## (2×1)-reconstructed Si$_{0.5}$Ge$_{0.5}$(100) surface with each dimer atom terminated by one hydrogen atom, etch step (*Si)2(*SiH)Ge(OH) + H2O(g) + H2O(g) → (*Si)(*SiH)Ge(OH)2 + *SiH + H2O(g) (H2O breaking the Ge-Si back bond, with a second H2O as the proton's relay), fourfold-coordinated Ge, initially 1.81 Å from O and 2.40/2.41/2.46 Å from its Si neighbors, 2.41 Å bond dissociates, 1.22 nm² simulation cell
r²SCAN+rVV10 results
remark: one random arrangement of the alloy
final-state length of the newly formed Ge–O bond: 1.80 Å
final-state length of the newly formed Si–H bond: 1.48 Å

## amorphous Si$_{2}$N$_{2}$O substrate exposing 1.7 NH$_{2}$, 3.4 OH and 3.4 NH sites per square nanometer, reaction O-H* + GeCl4 → O-GeCl3* + HCl, 1.18 nm² periodic slab model
r²SCAN+rVV10 results
remark: its edge-sharing tetrahedra may be unusually reactive; one patch of a glass that a learned potential made; the slab has a lower form
Ge-O distance of the bond formed in the reaction, in the product geometry: 1.72 Å

## Ge(110), with one H on each top Ge atom, etch step (*Ge)(*GeH)2GeH + H2O(g) + NH3(g) → (*Ge)(*GeH)2Ge(OH) + H2(g) + NH3(g) (H2O replacing H, with NH3 as the proton's relay), 1.36 nm² cell
r²SCAN+rVV10 results
final-state length of the newly formed Ge–O bond: 1.81 Å